Simulation summary

r²SCAN+rVV10 predicts that octafluorocyclobutane adsorbed on bare InP(110) (coverage 0.68 per nm², intact) has a shortest nonbonded distance from adsorbate F to surface In of 2.89 Å and a largest change in C-F bond length on adsorption of 0.016 Å.